First-principles data

tetragonal Rb2TeCl4I2 (space group I4/m)
functional: sX-LDA
theoretical band gap: 2.08 eV

hexagonal ordered InTe0.5Se0.5 (space group P-6m2), ordered P-6m2 structure with 0% unlike-atom pairs
functional: rev-vdW-DF2
theoretical band gap: 0.00 eV

monoclinic Ag-Cu-Sn compound AgCu2Sn4 (space group C2/m)
functional: HSE06
theoretical band gap: 0.00 eV

rhombohedral MgScInSiO6 (space group R3), at the lattice parameters of MgAlInSiO6
functional: HSE12s
theoretical band gap: 5.92 eV

cubic niobium gallium telluride Nb4GaTe8 (space group F-43m)
functional: PBEsol
theoretical band gap: 0.00 eV

monoclinic SnCd5SeTe5 (space group Cm), at the lattice parameters of SnGe5SeTe5
functional: HSE06
theoretical band gap: 0.00 eV

monoclinic yttrium palladium germanide Y2PdGe (space group P21/m)
functional: v2-sregTM
theoretical band gap: 0.00 eV

tetragonal Mg-Pd-Cu compound MgPd4Cu4 (space group I4/mmm)
functional: PBEsol
theoretical band gap: 0.00 eV

monoclinic platinum iron nickel silicide Pt2FeNi2Si2 (space group C2/m), spin-parallel state
functional: PBEsol
theoretical band gap: 0.00 eV

lithium niobate-type ZnGeO3, at 3 gigapascals
functional: HSE06
theoretical band gap: 3.86 eV

ScHfRuIn (space group P4mm)
functional: HSE06
theoretical band gap: 0.00 eV

orthorhombic copper aluminum sulfide CuAlS2 (space group Fdd2)
functional: HSEsol
theoretical band gap: 3.10 eV
lab value: CuAlS2 (chalcopyrite, I-42d): band gap = 3.5 eV (298 K)